Calculated properties

clean (110) surface of molybdenum, F atom (bonded to 3 Mo of the surface) of the adsorbed product of the step WF5* → WF4* + F* (earlier: WF6 dissociates at its bond to F), coverage 0.89 per nm² by r2SCAN ΔSCF on r2SCAN+rVV10 geometries (remark: its lab check passed, but had no case like this; the product may have lower forms) => F 1s binding energy (referenced to the Fermi level, calibrated to one measured line) 684.65 eV
InGaZnO4 (P2/m), Li on Zn's site, Ga and Zn ordered in rows, charge 0, spin 1/2, about C1 symmetry, nucleus: Li with 4 O at 1.95 to 2.03 Å, part of the defect, 2.03 Å from the atom with the most spin by PBEsol on HSE06 geometries => contact hyperfine coupling to the lithium-7 nucleus -1.88 MHz, b(⁷Li) in A∥ = a + 2b 1.50 MHz, ⁷Li quadrupolar coupling constant CQ -0.08 MHz, spin density integrated over the atom's Voronoi cell -0.003 electrons
charge-compensated Ni-doped tetragonal ZrO₂ (P42/nmc) with Ni on 3.12% of cation sites and vacancies on 1.56% of O sites, stress-free, one quasi-random Zr31NiO63 cell by DFT (LDA) (remark: the same calculation in r2SCAN+rVV10 missed its lab check) => tr(ε^S)/3 (static, relative) 38.5, smallest principal value of εr^S (static) 21.5, intermediate principal value of the clamped static dielectric tensor 46.8, largest principal low-frequency dielectric constant, clamped (fixed strain) 47.1
Si3Ge (P-4m2) with C on 2.08% of the Ge sites (2.5×10²⁰ cm⁻³), ordered alloy, periodic array of neutral dopants, at the undoped r2SCAN lattice, no spin-orbit coupling by TASK on r2SCAN geometries (remark: not checked against measurements) => Ω_cell × rms electron–dopant matrix element Mkk′ for k and k′ 0.38 Å⁻¹ apart at 0.18 eV from the band edge 130 eV Å³
SiO2 on Si(001) (model 2), O atom (bonded to 2 Si at 1.59 to 1.84 Å with an angle of 90°; 0.0 Å from the defect's centre; 2.6 Å into the amorphous SiO2 from the interface) at an O dangling bond (backed by one Si) (charge -1; 2.6 Å into the amorphous SiO2 from the interface) in a stack by DFT-HSE06 (remark: one small model of the interface) => ground-state intrinsic atomic orbital charge q_IAO of O -0.98 e
indium-doped zinc blende GaN, 33.3 at.% on the cation sublattice, stress-free, one quasi-random Ga32In16N48 cell by r2SCAN+rVV10 => cell volume per cation 25.15 Å³
Si₃₂P₄O₇₄ supercell representing PSG with Si/P = 8, reaction Si-O + HCl → Si-Cl + H-O of one molecule with one Si-O bond, at one 1.63 Å bond picked for a low product, with the attacked Si bonded to 4 O, and the leaving O to 2 Si at an angle of 137° to the bond, with the molecule beside it, before it reacts by r2SCAN+rVV10 (remark: the glass is a bond-switching model; the starting state may be no true minimum) => interatomic distance from the attacked Si center to the leaving-group O 1.63 Å, Si–Cl_mol distance at the attacked Si 4.48 Å, Cl(molecule)–H(transferred) distance 1.28 Å, interatomic distance between the departing O and the migrating H 4.10 Å
SiO₂(101) (α-cristobalite, 4.9 single silanols/nm²), band of the antisymmetric Si-H stretch of SiH2 bonded to I and O (one mode per cell) at the reacting site before the step O-SiH2I* + H2O → O-SiH2(OH)* + HI (earlier: SiH2I2 binds at O-H and loses I as HI), 1.6 nm² cell by DFT-PBEsol => mean internuclear distance r of the bonds taking part in the stretch 1.488 Å
bixbyite In₂O₃ (No. 206), C_O-W_In, charge +1, C1 symmetry, local vibrational mode: the 2nd highest of 2, mostly of atoms other than the defect's C by RPBE at r2SCAN's lattice (remark: its lab check passed, but had no case like this; may lie within the host's longitudinal optical band) => harmonic vibrational wavenumber 658 1/cm
Cu (Fm-3m), (5 3 -1) surface, unreconstructed, vicinal to (110) by LDA on rescaled PBEsol geometries (remark: not checked against measurements) => work function Φ 4.72 eV
amorphous phase of In-Ga-Zn-O with 1:3:6 cation stoichiometry, O atom (bonded to 1 In, 1 Ga and 2 Zn; 3.30 Å from the defect) at an O vacancy holding one H (charge -1; as H on metal; the missing O was bonded to 1 Ga and 3 Zn; nearest metals Ga at 1.7 Å, Zn at 2.0 Å, Zn at 2.7 Å, Zn at 3.1 Å and Zn at 3.2 Å) by DFT-r2SCAN (remark: not checked against measurements; a learned potential made the glass; it may ionize in a larger cell; metals trap two of the electrons, and in HSE06 such forms are almost never as stable as charge +1; without the cell's charged background, about 0.2 eV higher per unit of positive charge; with the core hole its sign may differ) => O 1s XPS binding energy shift (initial-state approximation) referenced to the mean of all O sites in the defect-free film 0.15 eV, change in the atom's initial-state O 1s binding energy on introducing the defect 0.20 eV
wurtzite GaN (No. 186), Pt_Ga center, in its lowest form at each charge by DFT-r2SCAN (remark: not checked against measurements) => lowest principal value of the elastic dipole tensor for q = +1, EF = E_VBM (positive = expansive) 1.5 eV, intermediate principal component of the defect elastic dipole in charge state +1, Fermi energy at the valence-band maximum, positive for a defect that expands the host 8.5 eV, maximum principal elastic dipole, charge +1, EF − E_VBM = 0 (positive for expansion) 11.5 eV
Si–H bond scission by HF(aq) in the Si(SiH₃)(OH)₂–H cluster model of Si, 3 further explicit waters, etchant at 1 mol/L, associative path by PBE0-D3(BJ)/SMD//B3LYP-D4 (remark: this method missed its lab check) => Gibbs free energy of association of the separated reactants into the reactant complex at 25 °C 12.0 kJ mol⁻¹, G_rel of the Si–F bond-forming, H-transfer transition state TS1 (25 °C, zero at separated reactants) 51.8 kJ mol⁻¹, ΔG of the adduct intermediate with respect to the separate reactants at 25 °C 42.6 kJ mol⁻¹, relative Gibbs energy of TS2 (Si-H cleavage and H transfer, 25 °C, separated reactants = 0) 55.8 kJ mol⁻¹, Gibbs free energy of the product complex relative to the separated reactants at 25 °C -83.6 kJ mol⁻¹
rutile SnO₂ (No. 136), Pdᵢ center, in the growth that favours it most, with chemical potentials relative to the elements of 0 eV for Pd by r2SCAN with HSE06 band edges (remark: a lower state may be missing; an unsure finite-size correction; not checked against measurements) => ΔEf(q = +4) with the Fermi energy at the VBM -2.49 eV, ΔEf(q = +3) with the Fermi energy at the VBM -1.78 eV
ligand exchange between [Hf(OH)₆]²⁻ and HF in water (yielding [HfF(OH)₅]²⁻ + H₂O) by ωB97M-V/SMD//B3LYP-D4 with no outer waters (remark: not checked against measurements, and ωB97M-V/SMD's mean absolute error on binding constants is 8.1 log units) => log Keq at 25 °C 13.9, standard molar Gibbs energy of reaction at 25 °C -79.6 kJ mol⁻¹
Si₀.₅Ge₀.₅(100) 2×1 with a single H bonded to each dimer atom, etch step (*Si)2(*SiH)GeF + HF(g) + H2O(g) → (*Si)2GeF2 + *SiH2 + H2O(g) (HF breaking the Ge-Si dimer bond, with H2O as the proton's relay), at a site where one Ge atom starts bonded to F at 1.76, Si at 2.40, Si at 2.41, Si at 2.45 Å, 1.22 nm² cell by transition-state theory on rev-vdW-DF2//r2SCAN+rVV10 (remark: r2SCAN+rVV10 missed its lab check on barriers; one random arrangement of the alloy) => log10 k (k in s⁻¹) at 25 °C, starting from the adsorbed state -11.6, log10 k (k in s⁻¹) at 250 °C, starting from the adsorbed state -1.6, log10 k (k in s⁻¹) at 600 °C, starting from the adsorbed state 3.6